DFT results

Task: estimate the r2SCAN result for a neutral O vacancy in La3InO6 in Cmc21.
Answer: total magnetic moment difference (cell with one vacancy minus perfect cell) 0.00 μ_B